{"formula": "fluorinated α-Al2O3(0001) with 15.3 F/nm²", "case": "top Al atom (originally bonded to 3 O and 3 F) carrying 1 acac (the surface has 1 F fewer), surface area of 1.37 nm² per cell", "xc": "r2SCAN+rVV10", "Bader charge of the Al atom [e]": 2.61, "combined Bader charge of the ligands [e]": -0.83, "Δz(Al), outward positive [Å]": 0.04, "shortest bond length between the Al atom and the surface [Å]": 1.76, "remaining back-bond count of the Al atom to the surface": 5}